Computed values

At the rSCAN level, SbGa3N3As (P3m1) shows a density of states within about 0.2 eV of the Fermi level of 0.220 states/eV per atom.
At the DFT-r2SCAN level, β-Ti3Au (Pm-3n) shows a density of states within about 0.2 eV of the Fermi level of 0.895 states/eV per atom.
According to DFT-r2SCAN, AlZn3 (R-3m) (ε_biax = +1.5% in the (0001) plane) has a density of states within about 0.2 eV of the Fermi level of 0.273 states/eV per atom and a mean Fermi velocity of 14.35 10⁵ m/s.
At the SCAN level, Ba3MgO (Pm-3m) (ε_biax = +1% in the (001) plane) shows a density of states within about 0.2 eV of the Fermi level of 0.895 states/eV per atom, an energy relative to the unstrained cell of 0.103 meV/atom and a mean in-plane stress, positive in tension of 0.159 GPa.
At the r2SCAN+SOC level, W3Rh5 (Amm2) shows a density of states within about 0.2 eV of the Fermi level of 0.764 states/eV per atom.
At the DFT (LDA) level, Hf4Ni (I4/m) (pressurized to 6 GPa) shows a density of states within about 0.2 eV of the Fermi level of 1.191 states/eV per atom.
According to PBEsol+SOC, Ta3Mo (Immm) (in the Zr3Mo lattice) has a density of states within about 0.2 eV of the Fermi level of 1.112 states/eV per atom.
At the DFT-HSE06 level, HfZrAg2Cu2Al2 (P-4m2) (on the lattice of HfZrPd2Cu2Al2) shows a density of states within about 0.2 eV of the Fermi level of 0.293 states/eV per atom.
At the DFT-r2SCAN level, V5Mo3 (Pmm2) (in the Ti5Mo3 lattice) shows a density of states within about 0.2 eV of the Fermi level of 1.343 states/eV per atom.
According to DFT-PBEsol, Hf3NbC2N2 (P4/mmm) has a density of states within about 0.2 eV of the Fermi level of 0.300 states/eV per atom, a shear modulus (Hill average) of 190.7 GPa, a Young's modulus (Hill average) of 466.6 GPa, an elastic constant C11 of 533.5 GPa, an elastic constant C12 of 217.9 GPa and an elastic constant C13 of 106.5 GPa.
According to DFT-r2SCAN, ScHf3Zr2 (P-62m) has a density of states within about 0.2 eV of the Fermi level of 0.644 states/eV per atom.
At the DFT-PBEsol level, Mo3Al5 (Fmm2) (remark: doubtful: it relaxed to a cell whose proportions differ from the given one's by over 8%) shows a density of states within about 0.2 eV of the Fermi level of 0.634 states/eV per atom, a shear modulus (Hill average) of 51.85 GPa, a Young's modulus (Hill average) of 140.0 GPa, a Poisson's ratio (Hill average) of 0.350, a longitudinal speed of sound in a polycrystal of 6.245 km/s and a transverse speed of sound in a polycrystal of 2.999 km/s.
At the WC level, L12 ZrIr3 (Pm-3m) shows a density of states within about 0.2 eV of the Fermi level of 0.684 states/eV per atom and a mean Fermi velocity of 5.231 10⁵ m/s.
At the DFT-r2SCAN level, MgTaIr2 (Fm-3m) shows a density of states within about 0.2 eV of the Fermi level of 0.887 states/eV per atom, a mean Fermi velocity of 3.285 10⁵ m/s, a Drude plasma energy (mean over directions) of 4.594 eV and a resistivity times mean free path, ρλ (mean over directions) of 9.277 10⁻¹⁶ Ω m².
At the DFT-r2SCAN level, Nb3CoAl3Ge2 (P-62m) shows a density of states within about 0.2 eV of the Fermi level of 0.387 states/eV per atom.
At the optB88-vdW level, WMnFeAl (F-43m) (ε_biax = +1% in the (001) plane) shows a density of states within about 0.2 eV of the Fermi level of 0.221 states/eV per atom, a mean Fermi velocity of 2.150 10⁵ m/s, an energy relative to the unstrained cell of 3.585 meV/atom and a mean in-plane stress, positive in tension of 4.571 GPa.
At the DFT (LDA) level, Ge3SnTe4 (I-42m) (in the Cd3SnTe4 lattice) shows a density of states within about 0.2 eV of the Fermi level of 0.311 states/eV per atom.
At the v2-sregTM level, L1₂-ordered Pt3Ag (uniaxial [001] strain of +1.6%, laterally clamped) (remark: doubtful) shows a density of states within about 0.2 eV of the Fermi level of 0.937 states/eV per atom.
According to optB88-vdW, Pt5AlSi (P4/mmm) has a density of states within about 0.2 eV of the Fermi level of 0.483 states/eV per atom.
At the DFT-r2SCAN level, L21 ZrPd2In shows a density of states within about 0.2 eV of the Fermi level of 0.652 states/eV per atom and a mean Fermi velocity of 4.172 10⁵ m/s.
According to MS2, tetragonal YC2 (I4/mmm) (uniaxially strained by -1% along [110]) has a density of states within about 0.2 eV of the Fermi level of 0.254 states/eV per atom and a mean Fermi velocity of 9.306 10⁵ m/s.
At the rVV10 level, BiIn2SbTe6 (Cm) (shear strain of +2.25% between the [100] and [010] directions) (remark: doubtful: the k-mesh, or the interpolation on it, may be too coarse) shows a density of states within about 0.2 eV of the Fermi level of 0.178 states/eV per atom.
According to DFT-PBEsol, Ta4Nb4MnFe (Cmmm) (+2.4% uniaxial strain along [010], other dimensions held) has a density of states within about 0.2 eV of the Fermi level of 0.778 states/eV per atom and a uniaxial stress, positive in tension of 7.511 GPa.
At the SCAN+rVV10 level, ilmenite-type CoVO3 (R-3) shows a density of states within about 0.2 eV of the Fermi level of 0.844 states/eV per atom, a spin polarisation near the Fermi level of -17.40 % and a largest spin moment on one atom of 1.624 μB.